| compound | case | theory | remark | result |
|---|---|---|---|---|
| AlB2-type YSi2(10-11)/monoclinic Ta2O5(100) interface | - | r2SCAN+rVV10 | this method failed a lab check: work of separation | work of separation 0.87 J/m² |
| interfacial phosphorus impurity on silicon lattice sites, PdSi(001) on Si(111) | impurity sheet density 1.3×10¹⁴ cm⁻² | r2SCAN | a nearly equal site gives another shift; an idealized interface; this method failed its lab check | energy relative to the main interface site (in place of Si, in the interior of Si) 0.69 eV; energy relative to the main interface site (in place of Si, in the sixth atomic layer of Si) 0.57 eV; energy relative to the main interface site (in place of Si, in the third atomic layer of Si) 0.31 eV; energy relative to the main interface site (in place of Si, in the second atomic layer of Si) 0.10 eV; energy relative to the main interface site (in place of Si, in the first atomic layer of Si) 0.10 eV; energy relative to the main interface site (in place of Si, in the first atomic layer of PdSi) 0.00 eV |